* SrBi₂ZrO₆ (#146), at 4 gigapascals: TM computed VBM–CBM gap 3.0 eV
* Ca2AlBiO6 (I4/m), on the lattice of Sr2AlBiO6: hybrid DFT (HSE06) computed VBM–CBM gap 2.5 eV
* La₄NiAl₃ (#25), at the lattice parameters of La₄NiGa₃: WC computed VBM–CBM gap 0.0 eV
* PtTeCl2 (P-1): hybrid DFT (HSE06) computed VBM–CBM gap 1.7 eV
* CoNi₂IrAl₄ (#47): hybrid DFT (HSE06) computed VBM–CBM gap 0.0 eV
* MgCO₃ (magnesium carbonate) (#150), -1% strain applied along the [0001] axis: GW (G0W0 from r2SCAN) computed VBM–CBM gap 8.5 eV
* Lu₃FeSb (#221): hybrid DFT (HSE06) computed VBM–CBM gap 0.0 eV
* Na₇SbO₆ (#146): DD-RSH-CAM computed VBM–CBM gap 5.8 eV
* MgCdS₂ (#141): hybrid DFT (HSE06) computed VBM–CBM gap 1.8 eV
* ZnCd₂Al₃Bi₃Te₃ (#8): AM05 (remark: doubtful: the gap is so narrow that the bands may be crossed or inverted) computed VBM–CBM gap 0.1 eV
* SrMgAl4 (P6/mmm), +1% uniaxial strain along [11-20]: hybrid DFT (HSE06) computed VBM–CBM gap 0.0 eV
* anhydrous copper nitroprusside (FeCuC₅N₆O), (001) biaxial strain, ε = -2.4%: hybrid DFT (HSE06) computed VBM–CBM gap 3.8 eV
* Si₃Ge (#225): hybrid DFT (HSE06) computed VBM–CBM gap 0.0 eV
* RaS (radium sulfide) (#194): r2SCAN+D4 computed VBM–CBM gap 2.5 eV
* Zn₃MoN₄ (#31): hybrid DFT (HSE06) computed VBM–CBM gap 3.3 eV
* PtPd₃ (#187): MS0 computed VBM–CBM gap 0.0 eV
* CdZnS2 (P3m1): hybrid DFT (HSE06) computed VBM–CBM gap 2.3 eV
* ZrSn₂Se₆ (#12): r2SCAN+rVV10 computed VBM–CBM gap 0.3 eV
* BaCuSn₃ (#107), (100) biaxial strain, ε = +1%: r2SCAN+SOC computed VBM–CBM gap 0.0 eV
* VMo (#65): HSEsol computed VBM–CBM gap 0.0 eV
* Ag₂ZnGeS₄ (#7), at the lattice parameters of Ag₂ZnSiS₄: DFT (r2SCAN) computed VBM–CBM gap 1.7 eV; vs observed: unstrained Ag2ZnGeS4 (tetragonal, I-42m): band gap 2.5 eV
* ScRu₂Ga (#225): HISS computed VBM–CBM gap 0.0 eV
* Sc3AlSi2 (Immm): hybrid DFT (HSE06) computed VBM–CBM gap 0.0 eV
* Ga₂AlAsSb₂ (#119), -3% strain applied along the [110] axis: mBEEF computed VBM–CBM gap 0.0 eV
* Sc₂Ni₂Si (#71): HSE12s computed VBM–CBM gap 0.0 eV
* ZnFeSe₂ (#115): hybrid DFT (HSE06) (remark: not the ground state; doubtful) computed VBM–CBM gap 1.3 eV
* Ga3AlN4 (I-42m), -4.5% uniaxial strain along [001], other dimensions held: DFT (PBEsol) computed VBM–CBM gap 2.5 eV; vs observed: Al0.25Ga0.75N (alloy): optical gap 4.2 eV (film, nanostructure, 10 K, approximate absorption edge, waveguide layer in GaN quantum dot heterostructure, photoluminescence excitation)
* 4H-silicon carbide, ε_biax = -1.5% in the (11-20) plane, all other strains zero: DFT (PBEsol) computed VBM–CBM gap 2.0 eV; vs observed: unstrained SiC (4H, P63mc): band gap 3.23 eV (indirect)
* Mg₂Ga₂Se₃Te₂ (#164), at the lattice parameters of Mg₂Al₂Se₃Te₂: B1WC computed VBM–CBM gap 1.9 eV
* AuMgCu₂ (#123), at the lattice parameters of AuAgCu₂: DFT (LDA) (remark: doubtful: it relaxed to a cell whose proportions differ from the given one's by over 8%) computed VBM–CBM gap 0.0 eV
* CsLiGeF6 (P312), -1.5% biaxial strain in the (0001) plane: hybrid DFT (HSE06) computed VBM–CBM gap 8.5 eV
* IrCuMg₄ (#123): hybrid DFT (HSE06) computed VBM–CBM gap 0.0 eV